Simulation summary

According to r2SCAN meta-GGA, hexagonal ThZnGa in P-6m2 has a magnetization M of 0.00 μB/atom. According to DFT (PBEsol), tetragonal AcNiSi3 in I4mm has a magnetization M of 0.00 μB/atom. According to r²SCAN+rVV10, monoclinic potassium disilicate in Cc has a magnetization M of 0.00 μB/atom. At the r2SCAN meta-GGA level, tetragonal SrAg2O2 in I41/amd shows a magnetization M of 0.00 μB/atom. According to DFT (PBEsol), tetragonal K2TlInTe4 in I-42m has a magnetization M of 0.00 μB/atom. According to r2SCAN meta-GGA, orthorhombic Hf3RuB4 in Pmmm has a magnetization M of 0.00 μB/atom. According to r²SCAN+rVV10, triclinic NaAlSiO4 in P1 has a magnetization M of 0.00 μB/atom. According to r2SCAN meta-GGA, Ra2GeO4 in Pnma has a magnetization M of 0.00 μB/atom. At the r²SCAN+rVV10 level, orthorhombic TcSb in Pnma shows a magnetization M of 0.00 μB/atom. According to r²SCAN+rVV10, orthorhombic KNa2NiSi3 in Cmcm has a magnetization M of 0.00 μB/atom. According to r²SCAN+rVV10, hexagonal BaCdGa in P-6m2 has a magnetization M of 0.00 μB/atom. According to r²SCAN+rVV10, tetragonal Tl2MgBr4 in I4/mmm has a magnetization M of 0.00 μB/atom.